We ran r2SCAN molecular dynamics on one impact of a neutral 15 eV He atom on uncovered W(100) substrate (incident along the normal, on a line that passes 1.65 Å from W at the top and 1.80 Å from W at the top, slab at 0 K, depths below the host's highest atom, negative above it) (remark: one trajectory, not a mean) and found that its total kinetic energy of the slab atoms after 16.2 fs is 0.35 eV, its total kinetic energy of the slab atoms after 18.8 fs is 0.95 eV, its total kinetic energy of the slab atoms after 25.7 fs is 1.53 eV, its total kinetic energy of the slab atoms after 28.4 fs is 1.49 eV, its total kinetic energy of the slab atoms after 31.1 fs is 1.42 eV and its total kinetic energy of the slab atoms after 36.2 fs is 1.22 eV.
When one impact of a neutral 50 eV Ar atom on clean Si(100) surface with the p(2×2) buckled-dimer reconstruction (incident at 55° from the normal, on a line that passes 0.80 Å from Si at the top and 1.31 Å from Si 1.4 Å below the top, slab at 0 K, depths below the host's highest atom, negative above it) is calculated with r2SCAN molecular dynamics (remark: one trajectory, not a mean), the total kinetic energy of the slab atoms after 0.8 fs is 0.00 eV, the total kinetic energy of the slab atoms after 5 fs is 0.00 eV, the total kinetic energy of the slab atoms after 9.2 fs is 0.01 eV, the total kinetic energy of the slab atoms after 13.5 fs is 0.13 eV, the total kinetic energy of the slab atoms after 18 fs is 2.95 eV and the total kinetic energy of the slab atoms after 19 fs is 5.38 eV.